DFT results

[ωB97X-D3(BJ)] gaseous YH3, name: yttrium trihydride: Y–H distance (center to ligand) = 1.993 Å, angle between two Y–H bonds = 120 °
[rev-vdW-DF2//r²SCAN+rVV10] YF₃ (010) surface, ligand transfer F* + Hhfac → hfac* + HF, which hands hfac to a top Y atom (originally bonded to 8 F), simulation cell with a 1.66 nm² cross-section parallel to the surface (remark: r2SCAN+rVV10 missed its lab check on barriers; the product has a lower form): overall energy barrier, desorption included (largest energy rise from any state to any later state) = 1.23 eV
[rev-vdW-DF2 on r²SCAN+rVV10 geometries] silicon-rich amorphous SiN:H network in which H makes up 13% of the atoms (Si₅₂N₅₆H₁₆ cell), reaction Si-N + H2 → Si-H + H-N of one molecule with one Si-N bond, at one 1.79 Å bond picked for a low product, with the attacked Si bonded to 3 N and 1 Si, and the leaving N to 3 Si at angles of 111° and 128° to the bond (remark: not checked against measurements; the glass is a bond-switching model): pre-reactive complex energy relative to the separated reactants (free molecule and empty glass) = 0.17 eV
[RPBE//rev-vdW-DF2] SiHCl adsorbed on Si-terminated ZrSi2(021) (axes c < a < b) (remark: the same calculation in rev-vdW-DF2 missed its lab check; some starts fell apart, so it may be short-lived): formation energy relative to SiH₄(g), HCl(g) and H₂(g) = -1.13 eV
[scalar-relativistic r²SCAN] Al–Tl pair (neutral atoms, isolated), most stable electronic state found within the spin-unrestricted approach: expectation value of S² at a separation of 1.2 Å = 2.02, expectation value of S² at a separation of 1.3 Å = 2.02, expectation value of S² at a separation of 1.4 Å = 2.02, expectation value of S² at a separation of 1.5 Å = 2.03, expectation value of S² at a separation of 1.6 Å = 2.03, expectation value of S² at a separation of 1.8 Å = 2.04
[rev-vdW-DF2] a-SiO₂ terminated by OH at an areal density of 4.1 nm⁻², band of the bend of OH bonded to Si (mixed with the motion of the slab's own bonds; Si-O stretch of OH bonded to Si; the 3rd highest in wavenumber of 4 such; one mode per cell) at the reacting site before the step O-H* + SiMe3(NMe2) → O-SiMe2(NMe2)* + CH4, cell covering 1.5 square nanometres (remark: such values missed their lab check in r2SCAN+rVV10; one small patch, and a learned potential made the glass; less sure, as it couples to atoms that were held): harmonic wavenumber = 851 cm⁻¹
[r²SCAN + T-matrix and Boltzmann transport] B3 AlP, Co_Al, q = -1, S = 3/2, without phonon–carrier scattering, n_def = 1×10²⁰ cm⁻³ (remark: this method missed its lab check on dopants that give free carriers; the defect's scattering is probably a little low; leaves out scattering by the defect's spin or reorientation): κph at T = 200 K = 98.8 W/(m K), κph at T = 400 K = 50.9 W/(m K), κph at T = 600 K = 34.5 W/(m K)
[optB86b-vdW on r²SCAN geometries] Ta2N [P-31m], interstitial Al (remark: not checked against measurements; it pushes an atom of N off its site): Al defect formation energy (reference: elemental bulk Al) = 6.03 eV
[PBEsol] SrTiO₃ with the perovskite structure, (001) film at -0.5% biaxial strain, space group Cm, pseudocubic axes a ≤ b, single domain at 0 K and fixed strain (remark: the same calculation in r2SCAN+rVV10 missed its lab check; functionals disagree over twofold along one direction; functionals disagree on whether it's polar; the cell is polar, so this may be a frozen ferroelectric's response; its symmetry isn't settled; omits the quantum motion that keeps real SrTiO3 non-polar): lowest eigenvalue of ε(0) = 163, intermediate principal static relative permittivity = 620, lower bound on the highest principal static permittivity = 3200
[ωB97X-D3(BJ)] exit-channel complex of the protolysis TiCl₄(g) + N₂H₄(g) → Ti(NH₂NH)Cl₃(g) + HCl(g), calculated as a singlet: scissile Ti–Cl bond distance = 4.30 Å, Mayer bond index of the Ti-Cl bond that the reaction cleaves = 0.00, scissile H–N bond distance = 2.02 Å, Mayer bond index of the H-N bond that the reaction cleaves = 0.04, r_Ti–N (bond formed during the reaction) = 1.88 Å, Ti-N Mayer bond order (bond formed by the reaction) = 1.45
[RPBE + harmonic transition-state theory on rescaled r²SCAN geometries and vibrations] RuSi [Pm-3m], S migration by the interstitial mechanism, under 1 bar each of H2S and H2, as if the solution stayed dilute and no compound formed (remark: not checked against measurements; the small cell strains the interstitial, raising its energy; the small cell strains the saddle, raising its energy): log₁₀[Φ/(atoms m⁻¹ s⁻¹)] at 100 °C = -82.0, log₁₀[Φ/(atoms m⁻¹ s⁻¹)] at 400 °C = -36.6, log₁₀[Φ/(atoms m⁻¹ s⁻¹)] at 800 °C = -15.5
[rev-vdW-DF2] the reaction Ir(CH2CHCH2)2* → Ir(CH2CHCH2)(CH2CHCH)* + H* on Si-terminated IrSi(011) (axes b < a < c) (remark: this method missed its lab check): transition-state energy relative to the adsorbed reactant = 0.95 eV
[CCSD(T) with measured sublimation enthalpies] reaction Ru(acac)2(CO)2(g) + 8 O2(g) → Ru(s) + 10 CO2(g) + 2 CO(g) + 7 H2(g), acac: acetylacetonate: heat of reaction at 298 K (ΔH) = -31.90 eV
[PBE0-D3(BJ)/SMD//B3LYP-D4] the aqueous cleavage of the Si-O bond of Si(CH=CH2)(OH)2-OSiH3 (a cluster model of a low-k film or a silane's monolayer) by HF with H3O⁺, 3 further explicit waters, etchant at 1 mol/L, its parts already together, associative path (remark: this method missed its lab check): free energy of the pre-reaction complex with respect to the isolated reactants at 25 °C = 15.3 kJ/mol, free energy of TS1 (Si–F formation with H transfer) relative to the isolated reactants at 25 °C = 66.7 kJ/mol, Gibbs free energy at 25 °C of adduct intermediate Int1 referenced to the infinitely separated reactants = 48.6 kJ/mol, free energy of the hydrogen-transfer transition state TS2 with respect to the isolated reactants at 25 °C = 49.4 kJ/mol, ΔG of the second intermediate vs. separated reactants (adduct, 25 °C) = 44.6 kJ/mol, ΔG(separated reactants → product complex) at 25 °C = 10.9 kJ/mol
[r2SCAN] cubic AlRh [Pm3̄m, no. 221], Nᵢ, another low-energy site, N with 2 Al and 4 Rh neighbors, 1.49 Å from the nearest ideal Al lattice position: minimum N-Al distance = 1.78 Å, minimum N-Rh distance = 2.16 Å
[RPBE ΔSCF on r²SCAN+rVV10 geometries] bare W(110), C atom (in C10H10Hf; bonded to H and 2 C, and to 2 W of the surface; one of 2 alike) of reacted HfCp2Me2 (split into C10H10Hf (on W) and 2 × CH3 (on W)), coverage 0.88 per nm² (remark: not checked against measurements; other products may be lower): core-level C 1s binding-energy shift (relative to C bonded to H, 2 C and Hf in gaseous HfCp2Me2, after adding the adsorbate-free surface's work function) = -0.74 eV